First-principles data

| compound | space group | system | functional | remark | result | observed |
|---|---|---|---|---|---|---|
| antiperovskite Ti₃TlC | - | - | GGA-PBEsol | - | mass density 8.015 g/cm³; mean nearest-neighbour distance 2.279 Å; a 4.209 Å; mean Tl-site bond distance (CN = 12) 2.976 Å | a = 4.209 Å (cubic antiperovskite) |
| MnCoNiGe | F4̄3m | - | GGA-PBEsol | - | mass density 8.791 g/cm³; mean nearest-neighbour distance 2.468 Å; a 5.701 Å; mean Co-site bond distance (CN = 8) 2.468 Å | - |
| ZnO | P4₂/mmc | - | GGA-PBE | doubtful | mass density 5.448 g/cm³ | ZnO (wurtzite, P63mc): density 5.67 g/cm³ (300 K) |
| ordered CsIn₀.₅Al₀.₅Cl₃ | Fm3̄m | - | GGA-PBEsol | - | mass density 3.461 g/cm³; mean nearest-neighbour distance 2.682 Å; a 10.60 Å; average distance from the Cl site to its first coordination shell 2.333 Å | - |
| Sc₂TiAlO₆ | Fm3̄m | - | GGA-PBEsol | - | mass density 4.252 g/cm³; mean nearest-neighbour distance 1.984 Å; a 7.413 Å; mean Sc-site bond distance (CN = 12) 2.621 Å | - |
| Co2Cu | P-3m1 | - | GGA-PBE | - | mass density 8.923 g/cm³; mean nearest-neighbour distance 2.449 Å; a 2.505 Å; c 6.214 Å; mean Co-site bond distance (CN = 12) 2.502 Å | - |
| Pt₂CoNi | I4̄m2 | - | GGA-PBEsol | - | mass density 16.32 g/cm³; mean nearest-neighbour distance 2.608 Å; a 3.689 Å; c 7.593 Å; mean Pt-site bond distance (CN = 12) 2.634 Å | - |
| ordered In₀.₅Al₀.₅P | P3m1 | - | GGA-PBEsol | - | mass density 3.707 g/cm³; mean nearest-neighbour distance 2.421 Å; a 4.000 Å; c 19.76 Å; mean P-site bond distance (CN = 4) 2.458 Å | - |
| Y₂HfGeO₇ | Cm | - | GGA-PBEsol | - | mass density 5.473 g/cm³; mean nearest-neighbour distance 1.908 Å; a 6.857 Å; b-axis lattice constant 9.261 Å; c 5.270 Å; lattice parameter β (conventional cell) 101.2 degrees | - |
| Lu₃ZrS₄ | Pm3̄m | - | GGA-PBE | - | mass density 8.084 g/cm³; mean nearest-neighbour distance 2.674 Å; a 5.347 Å; mean Zr-site bond distance (CN = 6) 2.674 Å | - |
| Ta₄CN₃ | Pm3̄m | - | r²SCAN | - | mass density 14.96 g/cm³; mean nearest-neighbour distance 2.210 Å; a 4.420 Å; mean Ta-site bond distance (CN = 6) 2.210 Å | - |
| α-Sn | Fd-3m | +0.8% uniaxial strain along [001] | GGA-PBEsol | - | mass density 5.668 g/cm³; mean nearest-neighbour distance 2.827 Å; minimum distance from Sn to its nearest neighbors 2.827 Å; distance from tin to the furthest atom in its first coordination sphere 2.827 Å; avg. transverse strain εT -0.269 % | unstrained Sn (gray, Fd-3m): density 5.76 g/cm³ |